{"formula": "YAG (yttrium aluminium garnet)", "sg": "Ia-3d", "case": "Ge_Al, 24d Wyckoff site with 4 oxygen neighbors, average site–O distance 1.77 Å", "xc": "HSE06", "remark": "this method missed its lab check", "highest stable charge [e]": 1, "lowest stable charge [e]": -1}
{"formula": "monoclinic arsenic(III) telluride", "case": "Si_Te, 4i Wyckoff site, 3 As neighbours, mean distance 2.82 Å", "xc": "r²SCAN+rVV10 with HSE06 band edges", "remark": "a further charge may be stable; a lower state may be missing; this method missed its lab check", "highest stable charge [e]": 0.00, "lowest stable charge [e]": -2}
{"formula": "3C-carborundum", "sg": "F-43m", "case": "Rh_C", "xc": "DD-RSH-CAM", "highest stable charge [e]": 1, "lowest stable charge [e]": 0.00}
{"formula": "alpha-Ga2O3", "sg": "R-3c", "case": "La on Ga's site", "xc": "r²SCAN with HSE06 band edges", "remark": "a further charge may be stable", "highest stable charge [e]": 1, "lowest stable charge [e]": 0.00}
{"formula": "cubic SrTiO3", "sg": "Pm-3m", "case": "Mg on Sr's site", "xc": "HSE06", "remark": "the carriers may be the host's own; a charge may not be stable", "highest stable charge [e]": 2}
{"formula": "cubic zinc telluride", "sg": "F-43m", "case": "Mg_i", "xc": "HSE06", "remark": "a lower state may be missing; this method missed its lab check", "highest stable charge [e]": 2}
{"formula": "WO3", "sg": "P21/c", "case": "Cl on O's site, on the 4e site with 2 W neighbours at a mean 1.97 Å", "xc": "DD-RSH-CAM", "remark": "a further charge may be stable; this method missed its lab check", "highest stable charge [e]": 1, "lowest stable charge [e]": 0.00}
{"formula": "monoclinic ZrO2", "sg": "P21/c", "case": "Ba on Zr's site", "xc": "DD-RSH-CAM", "remark": "the carriers may be the host's own; a charge may not be stable", "highest stable charge [e]": 2}
{"formula": "tungstenite (tungsten(IV) sulfide)", "sg": "P6_3/mmc", "case": "As_W", "xc": "r²SCAN+rVV10 with HSE06 band edges", "remark": "a further charge may be stable; this method missed its lab check", "highest stable charge [e]": 0.00, "lowest stable charge [e]": -1}
{"formula": "tetragonal GeSi3", "sg": "P-4m2", "case": "As_i, alloy with ordered site occupancies", "xc": "r²SCAN with HSE06 band edges", "remark": "a lower state may be missing; this method missed its lab check", "highest stable charge [e]": 1, "lowest stable charge [e]": -1}
{"formula": "monoclinic indium aluminum nitride (InAl7N8)", "sg": "Cm", "case": "C_Al, ordered alloy, Wyckoff position 4b, coordinated by 4 N at an average distance of 1.89 Å", "xc": "DD-RSH-CAM", "remark": "this method missed its lab check", "highest stable charge [e]": 1, "lowest stable charge [e]": -1}
{"formula": "In4AsP3", "sg": "P-43m", "case": "interstitial Cu, an ordered alloy", "xc": "HSE06", "remark": "a lower state may be missing; this method missed its lab check", "highest stable charge [e]": 1, "lowest stable charge [e]": 0.00}
{"formula": "rutile SnO2", "sg": "P42/mnm", "case": "C on Sn's site", "xc": "DD-RSH-CAM", "remark": "a further charge may be stable", "highest stable charge [e]": 1, "lowest stable charge [e]": 0.00}
{"formula": "zinc-blende cadmium(II) sulfide", "sg": "F-43m", "case": "As_Cd", "xc": "r²SCAN with HSE06 band edges", "remark": "a further charge may be stable; a charge may not be stable", "highest stable charge [e]": 3}
{"formula": "cubic Y2O3", "sg": "Ia-3", "case": "F on O's site", "xc": "DD-RSH-CAM", "remark": "a lower state may be missing; a further charge may be stable; this method missed its lab check", "highest stable charge [e]": 1}
{"formula": "wurtzite indium mononitride", "sg": "P6_3mc", "case": "B_i", "xc": "r²SCAN with HSE06 band edges", "remark": "a lower state may be missing; this method missed its lab check", "highest stable charge [e]": 3, "lowest stable charge [e]": 0.00}
{"formula": "h-boron nitride", "case": "Pd_i", "xc": "HSE06", "remark": "a lower state may be missing; a charge may not be stable; this method missed its lab check", "highest stable charge [e]": 2}
{"formula": "alpha-trisilicon tetranitride", "case": "Al_Si, 6c site, 4-fold coordinated by nitrogen, average site–N distance 1.73 Å", "xc": "HSE06", "remark": "a further charge may be stable; not checked against measurements", "highest stable charge [e]": 0.00, "lowest stable charge [e]": -1}
{"formula": "zinc-blende indium monoantimonide", "case": "P_In", "xc": "r²SCAN+rVV10 with HSE06 band edges", "remark": "a charge may not be stable; a lower state may be missing; a further charge may be stable; this method missed its lab check", "highest stable charge [e]": 2}
{"formula": "1T-hafnium(IV) sulfide", "case": "As_Hf", "xc": "DD-RSH-CAM", "remark": "a further charge may be stable; this method missed its lab check", "highest stable charge [e]": 0.00, "lowest stable charge [e]": -1}
{"formula": "hexagonal lanthanum(III) oxide", "sg": "P-3m1", "case": "vanadium replacing lanthanum", "xc": "DD-RSH-CAM", "remark": "this method missed its lab check", "highest stable charge [e]": 2}
{"formula": "zinc-blende aluminium antimonide", "case": "Cl_i", "xc": "HSE06", "remark": "a lower state may be missing; this method missed its lab check", "highest stable charge [e]": 1, "lowest stable charge [e]": -1}
{"formula": "zinc-blende GeSi", "sg": "F-43m", "case": "Cu on Si's site", "xc": "DD-RSH-CAM", "remark": "a lower state may be missing; a charge may not be stable; a further charge may be stable; this method missed its lab check", "highest stable charge [e]": 1}
{"formula": "diamond-cubic germanium", "sg": "Fd-3m", "case": "Au_Ge", "xc": "HSE06", "remark": "a charge may not be stable; a further charge may be stable; this method missed its lab check", "highest stable charge [e]": 1}
{"formula": "Zn2SnO4", "sg": "P4122", "case": "Ge on Zn's site, on the 4a site with 6 O neighbours at a mean 2.13 Å", "xc": "HSE06", "remark": "a further charge may be stable; a lower state may be missing", "highest stable charge [e]": 2, "lowest stable charge [e]": 0.00}
{"formula": "ferroelectric orthorhombic hafnium dioxide", "case": "P_O, substitutional site 4a, first coordination shell 3 × Hf and 1 × O, average site-to-neighbour distance 2.21 Å", "xc": "HSE06", "remark": "a further charge may be stable; not checked against measurements", "highest stable charge [e]": 7, "lowest stable charge [e]": -1}
{"formula": "wurtzite zinc monoxide", "case": "Si_O", "xc": "HSE06", "remark": "a further charge may be stable", "highest stable charge [e]": 4, "lowest stable charge [e]": 0.00}
{"formula": "ceria (cerium(IV) oxide)", "case": "H_O", "xc": "r²SCAN with HSE06 band edges", "remark": "a charge may not be stable; a further charge may be stable; this method missed its lab check", "highest stable charge [e]": 3, "lowest stable charge [e]": 1}
{"formula": "anatase titanium(IV) oxide", "sg": "I4_1/amd", "case": "Sc_Ti", "xc": "r²SCAN with HSE06 band edges", "remark": "a further charge may be stable; this method missed its lab check", "highest stable charge [e]": 3, "lowest stable charge [e]": -1}
{"formula": "zinc-blende AlP", "sg": "F-43m", "case": "interstitial Ti", "xc": "DD-RSH-CAM", "remark": "a lower state may be missing; a charge may not be stable; a further charge may be stable; this method missed its lab check", "highest stable charge [e]": 3}
{"formula": "zinc-blende indium monophosphide", "case": "Zn_i", "xc": "r²SCAN+rVV10 with HSE06 band edges", "remark": "a lower state may be missing; a further charge may be stable", "highest stable charge [e]": 2, "lowest stable charge [e]": 1}
{"formula": "In3AlAs4", "sg": "P-43m", "case": "Ni on Al's site, an ordered alloy", "xc": "HSE06", "remark": "this method missed its lab check", "highest stable charge [e]": 0.00, "lowest stable charge [e]": -1}